{"compound": "a-InGaZnO₄ (cooling rate 270 K/ps)", "system": "metal with a share of the trapped electrons at an O vacancy holding one H (charge -1; with two electrons trapped on metals)", "method": "HSE06 on r²SCAN geometries", "remark": "such values missed their lab check, which had only other elements; a learned potential made the glass; most sites may ionize in a larger cell; some sites aren't minima in HSE06; most sites include a lasting rearrangement of the glass; most sites are probably less stable than at charge +1", "average magnitude of C_Q = e²qQ/h for ¹¹⁵In over the 6 sites with In–O coordination number 5 [MHz]": 273}
{"compound": "amorphous In-Ga-Zn oxide (In:Ga:Zn = 3:1:2)", "system": "metal with a share of the trapped electrons at an O vacancy holding one H (charge -1; with two electrons trapped on metals)", "method": "DFT-r2SCAN", "remark": "such values missed their lab check, which had only other elements; a learned potential made the glass; most sites may ionize in a larger cell; some sites include a lasting rearrangement of the glass; most sites are probably less stable than at charge +1", "average magnitude of C_Q = e²qQ/h for ¹¹⁵In over the 4 sites with In–O coordination number 5 [MHz]": 227}